Calculated properties

Crystal  Symmetry  Case  Functional  Volume [Å³/atom]
LiBaLaTeO6  F-43m  at 8 GPa  PBEsol  11.8